Simulation summary

cubic TiCu4Ag in F-43m; r²SCAN; second-order elastic constant C11: 231 GPa; second-order elastic constant C12: 114 GPa; second-order elastic constant C44: 76.1 GPa
LaPd2BiAs in P4/nmm; r²SCAN; density of states at the Fermi level with spin-orbit coupling: 0.33 per eV per atom
tetragonal Ir2ZnGa2 in P4/mbm; r²SCAN; optical reflectivity R at 450 nm: 48 %; optical reflectivity R at 550 nm: 53 %; optical reflectivity R at 633 nm: 55 %; optical reflectivity R at 650 nm: 55 %
monoclinic K2Tb2ZrSe6 in C2/m; r2SCAN+rVV10; nearest-neighbour Zr–Se distance: 2.72 angstrom; nearest-neighbour Tb–Se distance: 2.86 angstrom; nearest-neighbour K–Se distance: 3.25 angstrom
Ta3Fe8In in P3m1; r²SCAN; net magnetic moment μ: 1.35 μ_B/atom
triclinic Cu2ZnSnSeS3 in P1; r2SCAN shifted to the HSE06 gap; RI at 589 nm (25° from the c axis): 3.26; refractive index at 589 nm for light polarized at 45° to a: 3.33; RI at 589 nm (vibration direction 45° from b): 3.38
orthorhombic Sr3Au4Ga4 in Immm; r²SCAN; compression modulus: 63 GPa
rhombohedral MgZr3Ir4 in R-3m; r²SCAN; average interband ε₂ between 800 and 2500 nm: 25
orthorhombic Y7Pd2Se2 in Imm2; r²SCAN; second-order elastic constant C44: 23.4 GPa; second-order elastic constant C55: 38.0 GPa; second-order elastic constant C66: 40.8 GPa
triclinic tellurium dioxide (TeO2) in P-1; r2SCAN+rVV10; hole effective mass mh* at 5° from the (001) normal: 1.6 mₑ; effective mass of holes at 7° to the b-axis: 2.9 mₑ; effective mass of holes at 14° to the a-axis: 7.6 mₑ
triclinic Mg3Te4O11 in P-1; r²SCAN; hole effective mass at 3 degrees from the crystallographic c direction: 3.2 mₑ; hole eff. mass (6° from bc-plane normal): 6.9 mₑ; mh* (18° from b*): 18 mₑ
rhombohedral Na6CoCl8 in R-3m; r2SCAN+U; formation enthalpy: -1.88 eV per atom